{"compound": "BW2", "space_group": "I4/mcm", "method": "optB88-vdW", "density of states within about 0.2 eV of the Fermi energy [states/eV per atom]": 0.576}
{"compound": "AgScTa", "space_group": "P4/nmm", "method": "AM05", "density of states within about 0.2 eV of the Fermi energy [states/eV per atom]": 0.795}
{"compound": "Cu3Au-type Ir3Nb", "system": "+2.25% (001) biaxial strain", "method": "TASK", "density of states within about 0.2 eV of the Fermi energy [states/eV per atom]": 0.356, "Fermi-surface average of vF [10⁵ m/s]": 6.584}
{"compound": "B4Rh2Ta", "space_group": "Immm", "system": "+1.5% uniaxial deformation along [001], cell otherwise fixed", "method": "r2SCAN+D3(BJ)+SOC", "density of states within about 0.2 eV of the Fermi energy [states/eV per atom]": 0.211, "ΔE vs. the undeformed cell [meV per atom]": 3.723, "uniaxial tensile stress (negative in compression) [GPa]": 8.478}
{"compound": "L12 Al3Ti", "system": "+1% (001) biaxial strain", "method": "HSE03", "density of states within about 0.2 eV of the Fermi energy [states/eV per atom]": 0.527, "Fermi-surface average of vF [10⁵ m/s]": 5.543, "ΔE vs. the undeformed cell [meV per atom]": 1.893, "half-trace of the in-plane stress tensor (compression negative) [GPa]": 2.099}
{"compound": "La3As2Bi", "space_group": "P-3m1", "method": "optB88-vdW", "density of states within about 0.2 eV of the Fermi energy [states/eV per atom]": 0.203}
{"compound": "Ta4W", "space_group": "R-3m", "system": "-4.5% uniaxial strain along [11-20], other dimensions held", "method": "HSE06", "density of states within about 0.2 eV of the Fermi energy [states/eV per atom]": 0.804, "ΔE vs. the undeformed cell [meV per atom]": 40.02, "uniaxial tensile stress (negative in compression) [GPa]": -16.86}
{"compound": "NiP3Si2", "space_group": "Imm2", "system": "uniaxial strain ∥ [100]: +2%", "method": "AM05", "density of states within about 0.2 eV of the Fermi energy [states/eV per atom]": 0.271}
{"compound": "LaZnSi", "space_group": "Pmmm", "method": "r2SCAN", "density of states within about 0.2 eV of the Fermi energy [states/eV per atom]": 0.588, "unscreened plasma energy averaged over polarisation directions [eV]": 3.187, "(ρλ)_avg over directions [10⁻¹⁶ Ω m²]": 18.58}
{"compound": "AlMg2Pd2", "space_group": "Immm", "method": "r2SCAN", "density of states within about 0.2 eV of the Fermi energy [states/eV per atom]": 0.358}
{"compound": "HLiO3Pr2", "space_group": "Immm", "method": "v2-sregTM", "density of states within about 0.2 eV of the Fermi energy [states/eV per atom]": 1.363, "degree of spin polarisation around EF [%]": 100, "maximum local spin moment [μ_B]": 1.888}
{"compound": "ZnPd2Cu", "space_group": "Fm-3m", "system": "+0.8% biaxial strain in the (110) plane", "method": "HSE06", "density of states within about 0.2 eV of the Fermi energy [states/eV per atom]": 0.123, "ΔE vs. the undeformed cell [meV per atom]": 1.394, "half-trace of the in-plane stress tensor (compression negative) [GPa]": 1.996}
{"compound": "C16 Zr2Ni", "space_group": "I4/mcm", "system": "+0.75% uniaxial strain along [110]", "method": "r2SCAN", "density of states within about 0.2 eV of the Fermi energy [states/eV per atom]": 0.941, "ΔE vs. the undeformed cell [meV per atom]": 0.095, "uniaxial tensile stress (negative in compression) [GPa]": 0.163}
{"compound": "Al3AuCuNiZr3", "space_group": "P-6", "method": "vdW-DF-C09", "density of states within about 0.2 eV of the Fermi energy [states/eV per atom]": 0.481}
{"compound": "Ti2ZnGe3", "space_group": "Amm2", "system": "-2% biaxial strain in the (100) plane", "method": "LDA", "density of states within about 0.2 eV of the Fermi energy [states/eV per atom]": 0.509}
{"compound": "AuPdRhZr", "space_group": "Pmmm", "system": "+1.6% uniaxial deformation along [010], cell otherwise fixed", "method": "PBEsol", "density of states within about 0.2 eV of the Fermi energy [states/eV per atom]": 0.213, "Fermi-surface average of vF [10⁵ m/s]": 3.461, "ΔE vs. the undeformed cell [meV per atom]": 3.791, "uniaxial tensile stress (negative in compression) [GPa]": 4.641}
{"compound": "Ag2GaSr", "space_group": "R-3m", "system": "+1.6% uniaxial deformation along [1-100], cell otherwise fixed", "method": "r2SCAN", "density of states within about 0.2 eV of the Fermi energy [states/eV per atom]": 0.471, "Fermi-surface average of vF [10⁵ m/s]": 7.020, "uniaxial tensile stress (negative in compression) [GPa]": 1.580}
{"compound": "perovskite AlCTi3", "method": "LAK", "density of states within about 0.2 eV of the Fermi energy [states/eV per atom]": 0.583}
{"compound": "GaHfMoZr", "space_group": "P4mm", "method": "HISS", "density of states within about 0.2 eV of the Fermi energy [states/eV per atom]": 0.435, "Fermi-surface average of vF [10⁵ m/s]": 5.131}
{"compound": "In2Se", "space_group": "P-3m1", "system": "keeping the In2Te lattice", "method": "LDA", "density of states within about 0.2 eV of the Fermi energy [states/eV per atom]": 0.295}
{"compound": "Hf2N", "space_group": "I4_1/amd", "method": "HSE06", "density of states within about 0.2 eV of the Fermi energy [states/eV per atom]": 0.327}
{"compound": "Mo2TaZr", "space_group": "Fm-3m", "method": "LDA", "density of states within about 0.2 eV of the Fermi energy [states/eV per atom]": 1.062, "Fermi-surface average of vF [10⁵ m/s]": 5.530}
{"compound": "NbSe2", "space_group": "P4_2/mnm", "system": "2.5 GPa", "method": "r2SCAN", "density of states within about 0.2 eV of the Fermi energy [states/eV per atom]": 0.564}
{"compound": "LaP2Sc", "space_group": "P4/mmm", "system": "keeping the LaYP2 lattice", "method": "r2SCAN", "density of states within about 0.2 eV of the Fermi energy [states/eV per atom]": 0.059}
{"compound": "Al2NiPt", "space_group": "Fm-3m", "method": "mBEEF", "density of states within about 0.2 eV of the Fermi energy [states/eV per atom]": 0.369, "Fermi-surface average of vF [10⁵ m/s]": 8.311}
{"compound": "Ca2NSbZn", "space_group": "P4/mmm", "method": "optB86b-vdW", "density of states within about 0.2 eV of the Fermi energy [states/eV per atom]": 0.106}
{"compound": "AlCuGaZr", "space_group": "Pmmm", "method": "SCAN", "density of states within about 0.2 eV of the Fermi energy [states/eV per atom]": 0.353, "Fermi-surface average of vF [10⁵ m/s]": 5.989}
{"compound": "Ag4CaMg2", "space_group": "I4/mmm", "method": "r2SCAN", "remark": "doubtful", "density of states within about 0.2 eV of the Fermi energy [states/eV per atom]": 0.339}
{"compound": "NiScSi", "space_group": "P-62m", "method": "optPBE-vdW", "density of states within about 0.2 eV of the Fermi energy [states/eV per atom]": 0.387}
{"compound": "Ba2CuO3", "space_group": "Immm", "system": "+1.5% (001) biaxial strain", "method": "OFR2", "density of states within about 0.2 eV of the Fermi energy [states/eV per atom]": 0.117}
{"compound": "Ge2MgNdPt", "space_group": "I-4m2", "method": "LDA+U", "density of states within about 0.2 eV of the Fermi energy [states/eV per atom]": 1.069, "degree of spin polarisation around EF [%]": 75.67, "maximum local spin moment [μ_B]": 3.226}
{"compound": "CaGeIn", "space_group": "C2/m", "system": "keeping the SrInGe lattice", "method": "r2SCAN", "density of states within about 0.2 eV of the Fermi energy [states/eV per atom]": 0.248, "unscreened plasma energy averaged over polarisation directions [eV]": 3.337, "(ρλ)_avg over directions [10⁻¹⁶ Ω m²]": 33.82}